r²SCAN run on Si in Fd-3m, Au on Si's site at the Frank partial of vacancy type, Burgers vector 1/3⟨111⟩, line along ⟨110⟩, fault plane (111), core structure: 5/7 ring, with every atom fourfold, one defect per 15.4 Å of line (remark: this method missed its lab check) finished: dislocation binding energy for a Fermi level 0.15 eV above the valence band maximum, positive if attractive = 2.05 eV, dislocation binding energy for a Fermi level 0.54 eV above the valence band maximum, positive if attractive = 2.31 eV
r²SCAN run on silicon carbide (SiC) in P63mc, As replacing Si at the C-core Frank partial of vacancy type, 4H polytype, Burgers vector 1/4[0001], line along ⟨11-20⟩, fault plane (0001), lowest core structure found, one defect per 12.3 Å of line (remark: this method missed its lab check in Si) finished: defect–dislocation binding energy for q = +1, positive for attraction = 0.38 eV
HSE06 on r2SCAN geometries run on aluminum nitride (AlN) in P63mc, Ni replacing Al at a screw-type threading dislocation with a c-type Burgers vector, Burgers vector [0001], line along [0001], lowest core structure found, one defect per 10.0 Å of line (remark: the same calculation in r2SCAN missed its lab check in Si) finished: defect–dislocation binding energy for q = -1, positive for attraction = 2.21 eV, defect–dislocation binding energy for q = +1, positive for attraction = 4.50 eV, defect–dislocation binding energy for q = 0, positive for attraction = 2.79 eV